Task: estimate the PBEsol result for the (100) surface plane of InPt2U2 (P42/mnm, No. 136) (3.7 Å slab).
Answer: vacuum work function 3.44 eV

Q: What does HSE12s give for the (100) surface plane of GaNb6Pt (I4/mmm, No. 139) (7.1 Å slab) (remark: doubtful: it includes the strain energy of another functional's geometry)?
A: The surface energy per unit area is 2.25 J m⁻².

Q: What does r2SCAN give for neutral antisite Sb on the Ga sublattice (site 5 of 5) in Al2As4Ga5Sb3 (P1, No. 1) (42-atom simulation cell)?
A: The average outward displacement of the defect's nearest neighbors is 0.268 Å and the displacement d_max of the most displaced host atom is 0.323 Å.

Task: estimate the PBEsol result for the (010) surface of KCNS (Pbcm) (9.9 Å film).
Answer: electron affinity (EA) 1.81 eV

Q: What does optB86b-vdW give for HfS4Se2Sn2 (C2/m, No. 12)?
A: The electron effective mass m* is 0.78 m_0.

Task: estimate the r2SCAN result for ScGaN2 (C2/m).
Answer: a 10.24 Å, lattice parameter b 3.093 Å and c 5.350 Å

Q: What does OFR2 give for the (001) surface plane of C2NbTa (I41/amd, No. 141) (11.1 Å slab)?
A: The calculated E_g is 0.00 eV.

Task: estimate the PBEsol result for Se at the Br position in vacancy-ordered double perovskite Br6Cs2Te (Fm-3m, No. 225) (1 of 24 replaced).
Answer: total spin magnetic moment of the cell 1 Bohr magnetons and maximum local spin moment 0.294 Bohr magnetons